Calculated properties

At the r²SCAN molecular dynamics level, a PKA on the O sublattice of HfO2 (monoclinic baddeleyite structure, axes a < b < c, β = 99°, bonded to 4 Hf, 192-atom cell at 0 K, kicked along [1 0.07 0.37], 61° from pointing at a bonded neighbour, on a line that passes 0.9 Å from the O atom 2.8 Å ahead, one trajectory after a recoil of 27.1 eV) shows a recoil atom kinetic energy after 28.56 fs of 5.73 eV, a recoil atom kinetic energy after 42.1 fs of 5.82 eV, a recoil atom kinetic energy after 62.23 fs of 2.59 eV, a recoil atom kinetic energy after 95.34 fs of 0.45 eV, a recoil atom kinetic energy after 138.47 fs of 0.20 eV and a recoil atom kinetic energy after 210.56 fs of 0.09 eV. At the r²SCAN molecular dynamics level, a PKA on the N sublattice of Si3N4 (β-Si3N4 structure, on a threefold axis, bonded to 3 Si, 182-atom cell at 0 K, kicked about 3° off [11-20], 22° from pointing at a bonded neighbour, on a line that passes 0.2 Å from the N atom 4.8 Å ahead, one trajectory after a recoil of 32.6 eV) shows a recoil atom kinetic energy after 2.66 fs of 23.59 eV, a recoil atom kinetic energy after 3.75 fs of 14.62 eV, a recoil atom kinetic energy after 5.65 fs of 8.92 eV, a recoil atom kinetic energy after 8.23 fs of 11.42 eV, a recoil atom kinetic energy after 11.82 fs of 8.28 eV and a recoil atom kinetic energy after 18.07 fs of 5.91 eV.